scheelite-type strontium chromate(001) surface, 9.2 Å film by PBEsol => E_vac − E_VBM 7.0 eV
trinickel silicide (space group No. 221), Re dopant on a Si site, 1 in 8 by PBEsol => electronic density of states near the Fermi level (within about 0.4 eV) 0.642 states/eV per atom
ZnCd₃S₃Te (space group No. 8) by HSE06 => shortest interatomic distance d_min 2.395 Å
K2Te3 (space group Pnma), Rb substituting for K, 1 in 24 by HSE06 => substitutional energy 0.0 eV